Computed values

OH-terminated α-cristobalite SiO₂(101) with 4.9 single Si-OH groups per nm², band of the O-H stretch of hydrogen-bonded OH bonded to Si (the 3rd highest in wavenumber of 3 such; one mode per cell) at the reacting site after the step O-H* + Si(nPr)(OMe)3 → O-Si(OMe)3* + C3H8, 1.6 nm² cell by r²SCAN+rVV10 (remark: such values missed their lab check in r2SCAN+rVV10; the product may have lower forms) => harmonic wavenumber 3337 cm-1, harmonic wavenumber with D in place of H 2436 cm-1
bare silicon (001) surface with a 2×1 reconstruction, band of the antisymmetric stretch of H bonded to Si and Sn (one mode per cell) at the reacting site after the step SnH4(g) → SnH3* + H* (at neighbouring atoms of two dimers in one row (bare Si and bare Ge)), 2.4 nm² cell by r²SCAN+rVV10 (remark: the product may have lower forms) => harmonic wavenumber 1394 cm-1, harmonic wavenumber with D in place of H 986 cm-1
(-111) facet of monoclinic HfO₂ hydroxylated to 2.3 terminal and 2.3 bridging OH sites per nm², band of the torsion of OH bonded to Hf (mixed with the motion of the slab's own bonds; one mode per cell) at the reacting site before the step O-H* + SiH3(NSi2H6) → O-SiH3* + disilazane, 1.3 nm² cell by r²SCAN+rVV10 (remark: such values missed their lab check in r2SCAN+rVV10; less sure, as it couples to atoms that were held) => harmonic wavenumber 552 cm-1
a-InGaZnO₄ (6.9 OH/nm²), band of the rock of SiH2 bonded to two O (mixed with the skeletal bend at SiH2 bonded to two O; one mode per cell) at the reacting site after the step O-SiH2(NEt2)* + H2O → O-SiH2(OH)* + HNEt2 (earlier: SiH2(NEt2)2 binds at O-H and loses NEt2 as HNEt2), 1.2 nm² cell by DFT (PBEsol) (remark: such values missed their lab check in r2SCAN+rVV10; one small patch, and a learned potential made the glass; the product may have lower forms) => harmonic wavenumber 704 cm-1